DFT results

With B3LYP-D4/C-PCM, we obtain for the first transition state in the aqueous oxidation of the Si-Si bond of Si(OH)3-SiH2BH3⁻ (a cluster model of boron-doped silicon) by H2O2 (3 further explicit waters, etchant at 1 mol/L, multistep oxidation; at this point: Si-O forms and 2 H transfers) a Si-Si distance (bond to the leaving group) of 2.362 Å, a magnitude of the imaginary frequency of 588 cm-1, a Si-O distance (forming bond) of 1.917 Å and an angle between the forming bond and the bond to the leaving group of 88 degrees.